DFT results

the study of doping limits (r²SCAN+rVV10, against HSE06's band edges) predicts that beta-Ga2Se3 (Cc) has an n-type doping limit below the conduction band minimum of 0.08 eV, a p-type doping limit above the VBM of -0.08 eV and a doping limit (lesser of n-type and p-type) of -0.08 eV.

DFT (r2SCAN) gives the (010) surface of CoPd2Te2 (Ibam) an OH adsorption energy (r2SCAN) of 1.15 eV, an OOH adsorption energy (r2SCAN) of 4.45 eV and an adsorption energy of OH relative to that of OOH at the r²SCAN level of -3.299 eV.

DFT (r2SCAN) gives the (111) facet of cubic Pd3Pb (Pm-3m) a molecular H2S adsorption energy (DFT, r2SCAN) of -0.72 eV.

r²SCAN+U, by a search for non-collinear orders predicts that double perovskite Ba2MnMoO6 has a total magnetic moment allowing for noncollinear order of 0.00 μB per formula unit.

DFT (r2SCAN) predicts that CaSc35Sb18P18 (P3m1) has a formation energy per atom of -1.37 eV/atom.

DFT (r2SCAN) gives CaAl2As2O7 (R32) a self-trapped electron level depth of 2.97 eV and an electron self-trapping energy of 0.96 eV.

hybrid DFT (HSE06) predicts that orthorhombic Y3WO7 (C2221) has a calculated smallest valence-to-conduction band separation at the same k-point of 1.38 eV.

DFT (r2SCAN) gives MnSi2 (I4/mmm) a maximum local magnetic moment of 1.44 μB, a net magnetization of 0.00 T, a Fermi-level spin polarization magnitude of 0.00 % and an energy change from FM to the most stable non-FM ordering of -19 meV per magnetic atom.

r²SCAN+rVV10 predicts that orthorhombic Rb3OCl (Pnma) has a crystal density of 3.37 g/cm^3, an E_compound − E_competing phases of 32 meV atom⁻¹ and a cohesive energy of the solid of 2.89 eV/atom.

HSEsol predicts that monoclinic Cs16NaCu15Se16 (C2/m) has a formation energy per atom of -0.83 eV/atom.

DFT (r2SCAN) predicts that monoclinic Rb2Ti6O13 (C2/m) has a crystal density of 4.05 g/cm^3, an E_compound − E_competing phases of -15 meV atom⁻¹ and a cohesive energy of the solid of 6.35 eV/atom.

DFT (r2SCAN) predicts that the (100) surface of Y16Zn7SnS32 (P-43m) has a surface energy per unit area of 0.54 J m⁻².

DFT (r2SCAN) predicts that trigonal V2Mn3Ga (P-3m1) has a crystal density of 6.89 g/cm^3, an E_compound − E_competing phases of -13 meV atom⁻¹, a cohesive energy of the solid of 3.94 eV/atom and a density of states at the Fermi energy of 0.50 per eV per atom.

DFT (r2SCAN) gives tetragonal BaY2PtO5 (P4/mbm) a crystal density of 7.78 g/cm^3, an E_compound − E_competing phases of 8 meV atom⁻¹ and a cohesive energy of the solid of 6.31 eV/atom.

DD-r²SCANH with spin-orbit coupling predicts that YSiSe3 (P21/c) has a DD-r²SCANH Eg(min. direct) − Eg(fundamental) of 0.15 eV.

DFT (r2SCAN) gives YIr4B4 (P42/nmc) an average volume per atom of 11.9 A^3/atom.

r²SCAN+rVV10 gives Y7In3N2 (Cmmm) a crystal density of 6.00 g/cm^3, an E_compound − E_competing phases of 39 meV atom⁻¹, a cohesive energy of the solid of 5.07 eV/atom and a density of states at the Fermi energy of 0.39 per eV per atom.

hybrid DFT (HSE06) predicts that tetragonal AgGaS2 has a calculated smallest valence-to-conduction band separation at the same k-point of 2.29 eV. Experimentally, it has a band gap of 2.75 eV (chalcopyrite).

r²SCAN0 predicts that low-pressure Mg3BN3 has a calculated band gap of 3.56 eV.

DFT (r2SCAN) predicts that the Mg(i) defect in orthorhombic CoNi2 (Immm) (remark: with one Co atom pushed out of its site) has an insertion voltage for a single Mg atom of -2.19 V and a V(host + one Mg atom) − V(host) of 24.3 Å^3.

DFT (r2SCAN) gives the (110) surface of Zr2N (P42/mnm) an E_vac − EF of 3.32 eV.

DFT (r2SCAN) gives Ba24Zr5VO36 (P-1) an average volume per atom of 18.2 A^3/atom.

DFT (r2SCAN) gives the (101) surface of Nb2Si (I4/mcm) a surface energy per unit area of 2.50 J m⁻².

DFT (r2SCAN) gives the (041) surface of YGe3 (Cmcm) an E_vac − EF of 4.30 eV.